Computed values

rhombohedral Cs$_{2}$O(0001)/hexagonal CdSe(10-10) interface by r2SCAN+rVV10 with HSE06 band edges → valence-band offset (Cs$_{2}$O minus CdSe) 1.33 eV, conduction-band offset (Cs$_{2}$O minus CdSe) 2.14 eV